Computed values

* Ti4VMo in Amm2: PET-OMat-S (machine-learned potential) (remark: doubtful: the cell and its end members may not have kept one structure) energy of mixing from V5Mo and Ti5Mo in the Cmmm structure 53.22 meV/atom
* Ti₃V₂Mo in Cmmm, No. 65: PET-OMat-S (machine-learned potential) (remark: not the ground state; doubtful: the cell and its end members may not have kept one structure) energy of mixing from V5Mo and Ti5Mo in the Cmmm structure 79.78 meV/atom